Task: estimate the LDA result for CuSn2SeS3 (space group R-3m).
Answer: density of states within about 0.4 eV of the Fermi level 0.341 states/eV per atom

Task: estimate the mBEEF result for a neutral Nb-on-Mo antisite (site 2 of 5) in Nb3Mo5CN7 (space group Pm) (32-atom cell, from the pure elements) (remark: doubtful: it includes the strain energy of another functional's geometry).
Answer: formation energy -1.4 eV

Q: What does r2SCAN give for a neutral vacant Al site (VAl) in SrCa2Al (space group P4/mmm, No. 123) (32-atom supercell)?
A: The mean outward shift of the defect site's first shell of neighbours is 0.011 Å and the largest shift of a host atom is 0.054 Å.

Task: estimate the r2SCAN result for the Lu2Zr2O7(110) surface (space group C2/m, No. 12) (film thickness 10.9 Å).
Answer: surface energy 1.3 J/m2

Task: estimate the PBEsol result for the LaCo2SiP(100) surface (space group I4mm, No. 107) (film thickness 7.9 Å).
Answer: work function 3.9 eV

Q: What does r2SCAN give for the (110) surface of TlPS3 (space group Immm) (10.2 Å film)?
A: The surface energy is 0.1 J/m2.

Q: What does rVV10 give for neutral S on the Se site (SSe) in Ta2ReS5Se (space group Cm, No. 8) (36-atom supercell)?
A: The density of states within about 0.4 eV of the Fermi level is 0.429 states/eV per atom.

Q: What does r2SCAN+SOC give for Zr substituting for Ta (ZrTa) (site 1 of 2) in TaRh (space group Pmma, No. 51) (1-in-12 replacement)?
A: The density of states within about 0.4 eV of the Fermi level is 0.808 states/eV per atom.